DFT results

r2SCAN on HSE06 geometries predicts that the tantalum-nitrogen pair (Ta$_{\mathrm{Hf}}$–N$_{\mathrm{O}}$) in monoclinic hafnium(IV) oxide (charge +1, spin 1/2, on the O site with 3 Hf at a mean 2.08 Å, about C1 symmetry, nucleus: Ta with 6 O at 1.94 to 2.17 Å and 1 N at 2.02 Å, part of the defect, 2.02 Å from the atom with the most spin) (remark: transition-metal guests' couplings missed their lab check; this charge is never the stable one; the isotropic part lacks core polarization; in a test radical the isotropic part was over 25% off the all-electron value) has a ¹⁸¹Ta anisotropic hyperfine parameter b (A∥ = a + 2b) of -3.44 MHz.